Simulation summary

[r2SCAN-D4//ωB97X-D3(BJ)] the gas-phase protolysis Pt(CH3)CpI2 + HI → PtCpI3 + CH4 (remark: the same calculation in ωB97M-V missed its lab check on transition metals' reaction enthalpies): reaction enthalpy at 298 K = -77.9 kJ/mol